DFT results

compound & space group & system & method & remark & result \\
\hline
MoN$_{2}$Na$_{4}$O$_{2}$ & P-1 & substitutional Cl on the O site (4-fold site), substitution level 1/8 & HSE06 & doubtful: differences from other cells or methods may come from unequal k-meshes, smearings or other settings & highest spin magnetic moment among all atomic sites 0.377 Bohr magnetons \\
Al$_{3}$Ba$_{2}$In$_{5}$ & P-4m2 & neutral Al vacancy (4-fold site), supercell size: 30 atoms & PBEsol & - & density of states within about 0.4 eV of the Fermi energy 0.316 states/eV per atom \\